1. NbCo3 in Fmmm: PBEsol near-Fermi-level density of states (DOS, window half-width ≈ 0.4 eV) 1.221 states/eV per atom, near-E_F spin polarization -27.15 %, maximum spin magnetic moment on a single atom 0.898 μ_B